Calculated properties

1. Ge1 H1 Ni2 Pu1 (space group Cmcm): r2SCAN meta-GGA average partial charge on plutonium by Bader partitioning 1.40 e, average partial charge on nickel by Bader partitioning -0.29 e, average partial charge on germanium by Bader partitioning -0.38 e, average partial charge on hydrogen by Bader partitioning -0.43 e
2. Ca2 Ni1 O6 Sb1 (space group P-1): r²SCAN+U rigidity modulus 79.0 GPa, Young's modulus E 202 GPa, ν 0.28, ρ_calc 5.20 g cm⁻³, bulk modulus B 149 GPa, Ranganathan–Ostoja-Starzewski anisotropy index 0.24
3. YCuSe2 (yttrium copper selenide) (space group C2/m): r2SCAN meta-GGA electron effective mass me* at 3° from c 0.51 mₑ, electron effective mass along [010] 0.91 mₑ, effective electron mass at 3° to the a* axis 10 mₑ
4. K6CdTe4 (potassium cadmium telluride) (space group P6_3mc): r²SCAN+rVV10 rigidity modulus 7.1 GPa, Young's modulus E 18.5 GPa, ν 0.30, ρ_calc 3.29 g cm⁻³, bulk modulus B 13.5 GPa, Ranganathan–Ostoja-Starzewski anisotropy index 1.3
5. Mg2ZrPd (space group Cmcm): r2SCAN meta-GGA magnitude of CQ(Zr) 32.2 MHz, highest NQR transition frequency for Zr 8.92 MHz, principal EFG component Vzz at the Pd site -6.71 ×10²¹ V/m², η of the EFG at Pd 0.83, magnitude of CQ(Pd) 107 MHz, highest NQR transition frequency for Pd 29.1 MHz
6. ErNiP (space group P63/mmc): r2SCAN meta-GGA interband imaginary permittivity ε″ at 0.5 eV 23, interband imaginary permittivity ε″ at 0.75 eV 16, interband imaginary permittivity ε″ at 1 eV 17, interband imaginary permittivity ε″ at 1.25 eV 16, interband imaginary permittivity ε″ at 1.5 eV 13, interband imaginary permittivity ε″ at 2 eV 14
7. SrCaPtAl (space group R3m): r²SCAN+rVV10 elastic stiffness C11 56.9 GPa, elastic stiffness C12 43.3 GPa, elastic stiffness C13 19.4 GPa, elastic stiffness C33 27.3 GPa, elastic stiffness C44 7.1 GPa, elastic stiffness C14 3.1 GPa
8. ordered Cs0.25Rb0.75Cl (space group Pm-3m): r²SCAN+rVV10 nearest-neighbour Cs–Cl distance 3.33 angstrom, nearest-neighbour Rb–Cl distance 3.33 angstrom